Simulation summary

Within DFT-r2SCAN, Sb4Zr5 in P6_3/mcm is found to have a ZPE-induced relative change in equilibrium volume of 0.33 % of volume, an equilibrium volume at 300 K of 22.48 Å3/atom, a crystal density (300 K) of 7.74 g/cc, a static-lattice bulk modulus of 112 GPa, a bulk modulus B at 0 K of 111 GPa and a bulk modulus B at 300 K of 108 GPa.